Experiment gives Pt3CaP (antiperovskite-based tetragonal, P4/nmm) a band gap of 0 eV (a metal, no gap). We ran HSE on Pt3CaP (No. 107) and found that its calculated electronic band gap is 0.00 eV.